Computed values

trigonal MgZnSeS (space group P3m1) | r2SCAN+rVV10 | bulk modulus B0 64 GPa
rhombohedral Nb5Al2C3 (space group R-3m) | r2SCAN+rVV10 | bulk modulus B0 204 GPa
Nb2PdS6 (space group C2/m) | r2SCAN+rVV10 | bulk modulus B0 47 GPa
monoclinic PbMn4O8 (space group C2/m) | r2SCAN+U | bulk modulus B0 83 GPa
triclinic CuCrO4 (cupric chromate) (space group P-1) | r2SCAN+U | bulk modulus B0 28 GPa
rhombohedral Ta4Ru (space group R-3m) | DFT-r2SCAN | bulk modulus B0 231 GPa
orthorhombic ErFe2Al (space group Pmma) | DFT-r2SCAN | bulk modulus B0 95 GPa
tetragonal Y5AuSe4 (space group I4/m) | r2SCAN+rVV10 | bulk modulus B0 79 GPa
hexagonal Li2BaPb3 (space group P6/mmm) | DFT-r2SCAN | bulk modulus B0 32 GPa
orthorhombic SrZn2O3 (space group Immm) | DFT-r2SCAN | bulk modulus B0 134 GPa
tetragonal HgZnPb2Sb4 (space group I-4) | r2SCAN+rVV10 | bulk modulus B0 43 GPa
orthorhombic Ga3BN4 (space group Pmn21) | DFT-r2SCAN | bulk modulus B0 232 GPa
triclinic Ga27As25N2 (space group P1) | DFT-r2SCAN | bulk modulus B0 76 GPa
monoclinic La4Ti5Si4O22 (space group C2/m) | DFT-r2SCAN | bulk modulus B0 161 GPa
tetragonal NiRhTeO6 (space group P42nm) | DFT-r2SCAN | bulk modulus B0 217 GPa
Ag3VO4 (space group C2/c) | r2SCAN+rVV10 | bulk modulus B0 79 GPa
hexagonal Al3BC3 (space group P63/mmc) | DFT-r2SCAN | bulk modulus B0 159 GPa; vs measured: Al3BC3 (phase not stated): bulk modulus = 123 GPa (ceramic)
monoclinic La4IrO7 (space group C2/m) | DFT-r2SCAN | bulk modulus B0 126 GPa
Ba3Sc2O7 (space group I4/mmm) | DFT-r2SCAN | bulk modulus B0 107 GPa
TiV2C3 (space group P-3m1) | DFT-r2SCAN | bulk modulus B0 301 GPa
tetragonal Dy5P4S (space group I4/m) | DFT-r2SCAN | bulk modulus B0 95 GPa
orthorhombic Cu2GeTe2Se (space group Imm2) | r2SCAN+rVV10 | bulk modulus B0 62 GPa
hexagonal Zr5Sb3S (space group P63/mcm) | DFT-PBEsol | bulk modulus B0 128 GPa
monoclinic TiV5C6 (space group C2/m) | DFT-r2SCAN | bulk modulus B0 311 GPa
Cu2GeTe2S (space group Cc) | r2SCAN+rVV10 | bulk modulus B0 63 GPa
rhombohedral K4BeP2 (space group R-3m) | DFT-r2SCAN | bulk modulus B0 19 GPa
Sc6SbSe4 (space group Cmcm) | r2SCAN+rVV10 | bulk modulus B0 84 GPa
tetragonal KSr8 (space group I4/mmm) | DFT-r2SCAN | bulk modulus B0 11 GPa
monoclinic La2AlGe2 (space group C2/c) | r2SCAN+rVV10 | bulk modulus B0 73 GPa
trigonal LaRhTeO6 (space group P-31c) | r2SCAN+rVV10 | bulk modulus B0 153 GPa
triclinic Sn(OH)Cl (stannous hydroxychloride) (space group P-1) | r2SCAN+rVV10 | bulk modulus B0 10 GPa
orthorhombic Sr3Pd2Au3 (space group Cmcm) | DFT-r2SCAN | bulk modulus B0 41 GPa